Task: estimate the r2SCAN+rVV10 result for the reaction F* + BuSH → SBu* + HF (BuSH = butanethiol) on amorphous SiO2 with 4.1 F per nm² (1.45 nm² cell) (remark: one patch of a glass that a learned potential made; the slab has a lower form).
Answer: Bader charge of the reacting Si atom at the transition state 3.27 e, Bader charge of the reacting F atom at the transition state -0.77 e, Bader charge of the reacting S atom at the transition state -0.62 e and Bader charge of the reacting H atom at the transition state 0.48 e